We ran HSE06+D3(BJ) on the B1 barium selenide(001) surface (9.9 Å thick layer) and found that its electron affinity is 2.03 eV. In experiments on BaSe (cubic, Fm-3m), the electron affinity is 0.95 eV (298 K).